{"formula": "a Σ3 twist (110) grain boundary in Cu", "xc": "LDA (CP2K, on a learned potential's structure)", "specific GB resistivity γ [fΩ m²]": 0.1174}
{"formula": "a Σ5(310) grain boundary in W with Si for its roomy atom", "xc": "LDA (SIESTA, unrelaxed, basis: double-ζ polarised, transmission mesh ang: 120)", "specific GB resistivity γ [fΩ m²]": 1.480}
{"formula": "(10-11) ruthenium grain boundary with one atom removed from the small-volume site per 5-fold cell", "xc": "LDA (SIESTA, unrelaxed, minimal basis)", "specific GB resistivity γ [fΩ m²]": 0.3118}
{"formula": "a Σ3(112) grain boundary in Cu with O in hole 1", "xc": "LDA (CP2K, on a learned potential's structure)", "specific GB resistivity γ [fΩ m²]": 1.126}
{"formula": "Σ3(111) grain boundary in Cu with C in hole 1 and O for its roomy atom and its tight atom taken out, in a 7-fold cell", "xc": "LDA (CP2K, on a learned potential's structure, mesh ang: 20, transmission mesh ang: 65)", "specific GB resistivity γ [fΩ m²]": 0.5642}
{"formula": "Ru(10-13) GB with S_i at site 1 and S_Ru at the large-volume site", "xc": "r2SCAN (our DFT code, on a learned potential's structure)", "specific GB resistivity γ [fΩ m²]": 0.6534}
{"formula": "Σ = 5 (210) coincidence-site-lattice boundary in Cu with S occupying interstitial void 1 in a 2-fold cell", "xc": "LDA (SIESTA, unrelaxed, basis: double-ζ polarised)", "specific GB resistivity γ [fΩ m²]": 0.5424}
{"formula": "Ir Σ19(331) grain boundary", "xc": "LDA (SIESTA, unrelaxed, minimal basis)", "specific GB resistivity γ [fΩ m²]": 0.3465}
{"formula": "(11-22) Ru grain boundary containing one C atom in each of interstitial voids 2 and 3", "xc": "LDA (SIESTA, on a learned potential's structure, single-ζ)", "specific GB resistivity γ [fΩ m²]": 0.5925}
{"formula": "Σ = 9 (114) CSL boundary in molybdenum (second configuration) doped interstitially with S at site 2", "xc": "r2SCAN (CP2K, on a learned potential's structure)", "specific GB resistivity γ [fΩ m²]": 1.213}
{"formula": "a (10-11) grain boundary in Ru with O in hole 2", "xc": "LDA (SIESTA, on a learned potential's structure, single-ζ)", "specific GB resistivity γ [fΩ m²]": 0.5347}
{"formula": "3-fold supercell of the Σ11(113) copper boundary with the compressed lattice site vacant and C at both the expanded lattice site and interstitial position 1", "xc": "LDA (SIESTA, on a learned potential's structure, single-ζ)", "specific GB resistivity γ [fΩ m²]": 0.7585}
{"formula": "Σ5(310) grain boundary in Rh (structure 2)", "xc": "LDA (SIESTA, unrelaxed, basis: double-ζ polarised)", "specific GB resistivity γ [fΩ m²]": 0.4549}
{"formula": "Σ9(221) Cu GB co-doped with O at interstitial position 1 and S replacing the Cu atom with the small local volume", "xc": "r2SCAN (CP2K, on a learned potential's structure)", "specific GB resistivity γ [fΩ m²]": 1.384}
{"formula": "a Σ19(116) grain boundary in W with B in hole 1", "xc": "r2SCAN (our DFT code, on a learned potential's structure)", "specific GB resistivity γ [fΩ m²]": 1.267}
{"formula": "Σ3(112) grain boundary in Ir with O at interstitial site 1", "xc": "LDA (SIESTA, unrelaxed, minimal basis)", "specific GB resistivity γ [fΩ m²]": 0.287}
{"formula": "Σ13 coincidence site lattice boundary on the (510) plane in molybdenum", "xc": "r2SCAN (our DFT code, on a learned potential's structure)", "specific GB resistivity γ [fΩ m²]": 0.5671}
{"formula": "Σ11(113) GB in Cu with interstitial C (site 2) and substitutional S (open site)", "xc": "LDA (SIESTA, on a learned potential's structure, single-ζ)", "specific GB resistivity γ [fΩ m²]": 0.9775}
{"formula": "a Σ11(113) grain boundary in Mo with C in hole 2", "xc": "LDA (CP2K, on a learned potential's structure)", "specific GB resistivity γ [fΩ m²]": 1.019}
{"formula": "Σ3(111) GB in Ir with Cl segregated to the large-volume substitutional site in a 2-fold supercell", "xc": "LDA (CP2K, on a learned potential's structure)", "specific GB resistivity γ [fΩ m²]": 0.6944}